Calculated properties

[PET-OMat-S+D3(BJ) (machine-learned potential)] Rb2SnO2 (P212121), -1% biaxial strain in the (001) plane: lowest zone-center optical phonon frequency (negative if imaginary) = 39.78 cm⁻¹